Simulation summary

## GeSe, nanosheet, uniaxially strained in-plane by +2%, normal to a shortest lattice vector
PET-OMAD-S (machine-learned potential) results
strain energy Es: 0.839 meV per atom
σ2D (uniaxial, tensile positive): 0.345 N/m

## MoS₄W, nanosheet, uniaxially strained by +3.2% along a shortest lattice vector, transverse dimensions unchanged
DFT-PBEsol results
strain energy Es: 12.38 meV per atom
σ2D (uniaxial, tensile positive): 4.169 N/m

## w-BN, +1.5% biaxial strain in (101̄0), no Poisson relaxation
DFT (LDA) results
strain energy Es: 8.493 meV per atom
average of the two in-plane principal stresses (tension taken as positive): 15.23 GPa

## hexagonal GeSb₄Te₇, (0001) plane strained biaxially by +1%
DFT (LDA) results
strain energy Es: 1.498 meV per atom
average of the two in-plane principal stresses (tension taken as positive): 0.787 GPa

## RhSn [P2₁3, #198], uniaxial strain ∥ [110]: +1%, transverse dimensions constant
DFT-PBEsol results
strain energy Es: 1.144 meV per atom
uniaxial stress (tension positive): 2.006 GPa

## AsNb₂P [Imm2, #44], [010], [100] shear strain component = +3%
PET-OMat-S (machine-learned potential) results
strain energy Es: 7.932 meV per atom
tangential stress: 4.909 GPa

## HfSi₄TiZr₂ [Pm, #6], uniaxial strain ∥ [001]: +2%, transverse dimensions constant
PET-OMat-S (machine-learned potential) results
strain energy Es: 6.021 meV per atom
uniaxial stress (tension positive): 5.537 GPa

## GeO₈SiZr₂ [Pmmm, #47], (010) plane strained biaxially by -1.5%
PET-MAD-S 1.6+D3(BJ) (machine-learned potential) results
strain energy Es: 9.700 meV per atom
average of the two in-plane principal stresses (tension taken as positive): -9.943 GPa

## AsGaInSb [Pmm2, #25], (001) plane strained biaxially by +3%
LAK results
strain energy Es: 11.90 meV per atom
average of the two in-plane principal stresses (tension taken as positive): 2.055 GPa

## Co₄Fe₇Ni₃ [P4/mmm, #123], uniaxially strained by -1.5% along [001]
EAM (force field) results
strain energy Es: 0.392 meV per atom
uniaxial stress (tension positive): -0.738 GPa

## MoS₄Se₄W₃ [Cm, #8], (100) plane strained biaxially by -1.6%
GFN1-xTB (tight binding) results
strain energy Es: 6.197 meV per atom
average of the two in-plane principal stresses (tension taken as positive): -3.527 GPa

## YAgSTe [Pmm2], -2% biaxial strain in the (001) plane
PET-OMat-S+D3(BJ) (machine-learned potential) results
strain energy Es: 5.484 meV per atom
average of the two in-plane principal stresses (tension taken as positive): -1.806 GPa

## cubic BaO₃Zr, uniaxially strained by +2.4% along [111]
vdW-DF2 results
strain energy Es: 5.878 meV per atom
uniaxial stress (tension positive): 4.867 GPa

## ScZnInO4 [R3m], +3% biaxial strain in the (0001) plane
DFT (LDA) results
strain energy Es: 21.15 meV per atom
average of the two in-plane principal stresses (tension taken as positive): 8.631 GPa

## HfO₄Si [Fmmm, #69], uniaxially strained by -0.8% along [010]
MACE-MPA-0 (machine-learned potential) results
strain energy Es: 0.243 meV per atom
uniaxial stress (tension positive): -0.400 GPa

## G-phase Ge₇Ni₁₆Ti₆, (110) plane strained biaxially by +2.4%
PET-MAD-S 1.6 (machine-learned potential) results
strain energy Es: 13.00 meV per atom
average of the two in-plane principal stresses (tension taken as positive): 6.731 GPa

## Pd₂Pt [I4/mmm, #139], uniaxially strained by +1% along [100]
SevenNet-0 (machine-learned potential) results
strain energy Es: 0.678 meV per atom
uniaxial stress (tension positive): 1.352 GPa

## AlGaInP₃ [P3m1, #156], +2% biaxial strain in (0001), no Poisson relaxation
AM05 results
strain energy Es: 9.540 meV per atom
average of the two in-plane principal stresses (tension taken as positive): 3.389 GPa

## Ge₂Pt₃SiTi₃ [I4̄m2, #119], (001) plane strained biaxially by +4.5%
PET-OMAD-S (machine-learned potential) results
strain energy Es: 40.84 meV per atom
average of the two in-plane principal stresses (tension taken as positive): 8.542 GPa

## wurtzite AlSb, [112̄0], [0001] shear strain component = +1.5%
DFT (LDA) results
strain energy Es: 0.504 meV per atom
tangential stress: 0.380 GPa

## S₂Se₅Zn₇ [R3m, #160], uniaxially strained by +1.5% along [0001]
SevenNet-l3i5 (machine-learned potential) results
strain energy Es: 1.374 meV per atom
uniaxial stress (tension positive): 1.310 GPa

## AuGaIn₂P₄ [Pmm2, #25], (100) plane strained biaxially by -2.4%
PET-MAD-S 1.6 (machine-learned potential) results
strain energy Es: 9.908 meV per atom
average of the two in-plane principal stresses (tension taken as positive): -2.920 GPa

## TiNbSi4 [Amm2], -4.5% biaxial strain in the (001) plane, other dimensions held
MACE-MPA-0 (machine-learned potential) results
strain energy Es: 88.96 meV per atom
average of the two in-plane principal stresses (tension taken as positive): -24.49 GPa

## tsumoite (BiTe), (0001) plane strained biaxially by -1.6%
GFN1-xTB (tight binding) results
strain energy Es: 2.496 meV per atom
average of the two in-plane principal stresses (tension taken as positive): -0.808 GPa